Calculated properties

underdense amorphous InGaZnO4 of density 5.24 g/cm³, In atom (bonded to 6 O at 2.07 to 2.39 Å), quenched, defect-free, sample ID 6; HSE06 on r2SCAN geometries (remark: such values missed their lab check, which had only other elements; a learned potential made the glass); quadrupole coupling C_Q of ¹¹⁵In 231 MHz